Calculated properties

[r2SCAN shifted to the HSE06 gap] Pu2Li6O7 [P-1]: n_∞ = 1.86, ion-clamped dielectric constant = 3.47, n at 589 nm = 1.92, birefringence in the long-wavelength limit = 0.209, birefringence at 589 nm = 0.259, Abbe no. = 19
[DFT (r2SCAN)] Ru6TaHf5 [Immm]: CIELAB lightness L* = 76, CIELAB red-green coordinate a* = 2, CIELAB b* = 1, CIE 1976 a,b chroma = 2
[r2SCAN+U] CoFeP4O12 [C2/c]: highest spin moment in any atom-centred sphere = 3.48 μ_B, stabilization energy of the best altermagnetic state over the best competing magnetic state = -1.7 meV per magnetic atom
[DFT (r2SCAN)] In5Rh2Y4 [P2/m]: bare intraband plasma frequency ħω_p = 3.87 eV, minimum principal-axis bare plasma energy ħω_p,min = 3.11 eV, position of the lowest plasmon resonance = 12.55 eV, quasi-static Q_LSPR (−ε_1/ε_2) at 633 nm = 0.55, opaque-surface solar absorptance α_sol = 36 %, visible light transmittance of a 10 nm film = 33 %